DFT results

crystal; space group; case; theory; result
Ti5NbC3; C2/m; gap: HSE06, wavelength: 365, period: 100, width: 30, height: 150; Meep, on r²SCAN+rVV10; "extinction ratio of the wire grid at 365 nm 26.4 dB; wire-grid polarizer transmittance at 365 nm 66 %"
TaMoSe2S2; P-6m2; -; phonons alone in PBEsol, at 300 K, with spin-orbit coupling; "phonon-limited electrical resistivity at 300 K including spin-orbit coupling 163.74 μΩ·cm; electron mean free path at 300 K including spin-orbit coupling 3.4 nm"